DFT results

Within optB88-vdW, ZrTiSi4 (Amm2) is found to have a density of electronic states g(E) within roughly 0.2 eV on either side of the Fermi level of 0.224 states/eV per atom.